DFT results

[r2SCAN] Na₂FeIO₆ (P-31c): density ρ = 4.37 g/cc, energy relative to the most stable decomposition products = 24 meV atom⁻¹, cohesive energy = 3.74 eV per atom